* awaruite (Ni<sub>3</sub>Fe), +4.5% biaxial strain in the (111) plane, other dimensions held: HSE06 density of electronic states g(E) within roughly 0.2 eV on either side of the Fermi level 0.161 states/eV per atom, electron spin polarization in an energy window around E<sub>F</sub> 66.58 %, max. atomic spin moment m<sub>s</sub> 3.609 μ_B, E<sub>strain</sub> 57.37 meV per atom, average in-plane stress (σ<sub>xx</sub> + σ<sub>yy</sub>)/2 (tensile > 0) 15.91 GPa; vs observed: unstrained Ni3Fe (Pm-3m): ordered moment = 3 μB (for Fe, ordered alloy, approximate value, neutron scattering)
* 1T-NbS2 (space group P-3m1), -0.5% uniaxial strain along [0001]: r2SCAN+rVV10 density of electronic states g(E) within roughly 0.2 eV on either side of the Fermi level 0.595 states/eV per atom, mean magnitude of the group velocity on the Fermi surface 4.569 10⁵ m/s
* Ru1 Ta1 (space group P4/mmm, #123), +1% biaxial strain in the (100) plane, other dimensions held: TPSS density of electronic states g(E) within roughly 0.2 eV on either side of the Fermi level 1.019 states/eV per atom, mean magnitude of the group velocity on the Fermi surface 4.773 10⁵ m/s, E<sub>strain</sub> 5.381 meV per atom, average in-plane stress (σ<sub>xx</sub> + σ<sub>yy</sub>)/2 (tensile > 0) 5.736 GPa
* Co2 Cu1 Ni2 (space group R3m, #160): vdW-DF2 density of electronic states g(E) within roughly 0.2 eV on either side of the Fermi level 1.079 states/eV per atom, electron spin polarization in an energy window around E<sub>F</sub> -68.22 %, max. atomic spin moment m<sub>s</sub> 1.565 μ_B
* EuAuP (space group I-4m2): AM05+U+SOC density of electronic states g(E) within roughly 0.2 eV on either side of the Fermi level 0.273 states/eV per atom, max. atomic spin moment m<sub>s</sub> 6.720 μ_B, maximum absolute m<sub>orb</sub> over all atomic sites 0.044 μ_B
* Au3 In2 Ni1 Sn3 (space group P3m1, #156): r²SCAN density of electronic states g(E) within roughly 0.2 eV on either side of the Fermi level 0.441 states/eV per atom
* MnBiO3 (space group Pm-3m): LDA (VWN) density of electronic states g(E) within roughly 0.2 eV on either side of the Fermi level 0.334 states/eV per atom, electron spin polarization in an energy window around E<sub>F</sub> -34.71 %, max. atomic spin moment m<sub>s</sub> 3.113 μ_B; vs observed: MnBiO3 (monoclinic perovskite, C2): ordered moment = 3.2 μB (for Mn, 20 K, neutron powder diffraction)
* ScPt2Ga7 (space group I4/mmm), +2.4% biaxial strain in the (110) plane: PBEsol density of electronic states g(E) within roughly 0.2 eV on either side of the Fermi level 0.276 states/eV per atom, average in-plane stress (σ<sub>xx</sub> + σ<sub>yy</sub>)/2 (tensile > 0) 3.479 GPa
* Nb4 Ti1 (space group Fmmm, #69): optB88-vdW density of electronic states g(E) within roughly 0.2 eV on either side of the Fermi level 1.578 states/eV per atom
* Ca1 Ni1 Si2 (space group P6<sub>3</sub>/mmc, #194), +2% uniaxial strain along [0001]: rev-vdW-DF2 density of electronic states g(E) within roughly 0.2 eV on either side of the Fermi level 0.312 states/eV per atom
* Au6 Lu1 Y1 (space group Pmm2, #25), +1.5% uniaxial strain along [001]: r2SCAN-L density of electronic states g(E) within roughly 0.2 eV on either side of the Fermi level 0.323 states/eV per atom
* Hf4 Mo1 N4 V1 (space group Cm, #8): HSE06 density of electronic states g(E) within roughly 0.2 eV on either side of the Fermi level 0.253 states/eV per atom